Simulation summary

| formula | space group | theory | result | lab value |
|---|---|---|---|---|
| NaCaTi2W2Co4GeAs5 | #6 | r2SCAN | mass density 7.28 g/cm³; energy relative to competing phases 21 meV per atom; cohesive energy 4.67 eV per atom | - |
| LiGaO2 | Pna21 | r2SCAN | mass density 4.21 g/cm³; energy relative to competing phases -87 meV per atom; cohesive energy 4.74 eV per atom | density = 4.187 g/cm³ (orthorhombic, point group mm2, single crystal) |
| MgZnSb4 | P21/c | r²SCAN+rVV10 | mass density 4.87 g/cm³; energy relative to competing phases 55 meV per atom; cohesive energy 2.56 eV per atom | - |
| TaMoCN | #25 | r2SCAN | mass density 11.89 g/cm³; energy relative to competing phases 28 meV per atom; cohesive energy 7.23 eV per atom; DOS at the Fermi level 0.14 per eV per atom | - |